{"formula": "Ni6BSn2", "sg": "Fm-3m, No. 225", "case": "(111) slab, film thickness 13.0 Å", "xc": "hybrid DFT (HSE06)", "WF [eV]": 4.80}
{"formula": "SrRhGa", "sg": "P4/nmm", "case": "(101) surface, 15.0 Å film", "xc": "DFT (r2SCAN)", "WF [eV]": 3.71}
{"formula": "La2AgCu", "sg": "P4/mmm, No. 123", "case": "(110) slab, film thickness 10.5 Å", "xc": "HISS", "WF [eV]": 2.89}
{"formula": "ScHfRhCo", "sg": "F-43m, No. 216", "case": "(110) slab, film thickness 4.5 Å", "xc": "DFT (r2SCAN)", "WF [eV]": 3.81}
{"formula": "Sc2Hf3N4", "sg": "P-3m1, No. 164", "case": "(10-10) slab, film thickness 5.5 Å", "xc": "DFT (r2SCAN)", "WF [eV]": 3.80}
{"formula": "AuSn4", "case": "(010) thin film, thickness ~12 Å, Sb replacing the outermost Sn atoms", "xc": "DFT (r2SCAN)", "WF [eV]": 4.52}
{"formula": "RuNi2Cu2Al5", "sg": "P4/mmm", "case": "(110) surface, 6.3 Å film", "xc": "DFT (r2SCAN)", "WF [eV]": 4.75}
{"formula": "Co4Al5Si", "sg": "C2/m, No. 12", "case": "(010) slab, film thickness 5.9 Å", "xc": "DFT (r2SCAN)", "WF [eV]": 4.73}
{"formula": "La5YAg4", "sg": "P4/mmm, No. 123", "case": "(110) slab, film thickness 10.6 Å", "xc": "DFT-PBEsol", "WF [eV]": 2.86}
{"formula": "MgPd3Au3", "sg": "P63/m", "case": "(10-10) surface, 12.8 Å film", "xc": "vdW-DF3-opt2", "WF [eV]": 5.08}
{"formula": "ScTiO", "sg": "P4/nmm", "case": "(110) surface, 4.4 Å film", "xc": "DFT (r2SCAN)", "WF [eV]": 3.21}
{"formula": "MoNiAu2", "sg": "P4mm, No. 99", "case": "(110) slab, film thickness 3.9 Å", "xc": "DFT-PBEsol", "WF [eV]": 4.92}
{"formula": "ScNiAl", "sg": "P-62m, No. 189", "case": "(10-10) slab, film thickness 11.8 Å", "xc": "DFT-PBEsol", "WF [eV]": 3.59}
{"formula": "RhMnSe4", "sg": "P2/m", "case": "sheet, 2 layers", "xc": "r2SCAN+rVV10", "WF [eV]": 5.68}
{"formula": "Ti5In2Bi", "sg": "I4/mmm, No. 139", "case": "(100) slab, film thickness 6.3 Å", "xc": "DFT (LDA)", "WF [eV]": 4.27}
{"formula": "Ta3W3Mo", "sg": "R3m, No. 160", "case": "(11-20) slab, film thickness 4.5 Å", "xc": "hybrid DFT (HSE06)", "WF [eV]": 4.67}
{"formula": "LaAuZn2", "sg": "Cmcm", "case": "(001) surface, 13.5 Å film", "xc": "r2SCAN+D3(BJ)-ATM", "WF [eV]": 3.93}
{"formula": "ZrPdGe", "sg": "Pnma", "case": "(001) surface, 11.5 Å film", "xc": "DFT (r2SCAN)", "WF [eV]": 3.56}
{"formula": "BaMnRuP2", "sg": "I-4m2, No. 119", "case": "(100) slab, film thickness 3.9 Å", "xc": "DFT (r2SCAN)", "WF [eV]": 4.07}
{"formula": "Sc3Te2Se2", "sg": "C2/m", "case": "(110) surface, 7.4 Å film", "xc": "hybrid DFT (HSE06)", "WF [eV]": 3.97}
{"formula": "Cs2TlVF6", "case": "(110) film, about 13 Å thick, with H for the outermost F", "xc": "DFT-PBEsol", "WF [eV]": 2.97}
{"formula": "Zr2TiCu", "sg": "P4/mmm, No. 123", "case": "(110) slab, film thickness 10.8 Å", "xc": "r2SCAN+D3(BJ)-ATM", "WF [eV]": 3.88}
{"formula": "Sc3Ru2NiSn3", "sg": "P-62m, No. 189", "case": "(10-10) slab, film thickness 12.8 Å", "xc": "DFT (r2SCAN)", "WF [eV]": 3.93}
{"formula": "CaLa2Pd", "sg": "Pnma, No. 62", "case": "(110) slab, film thickness 9.0 Å", "xc": "DFT (r2SCAN)", "WF [eV]": 2.70}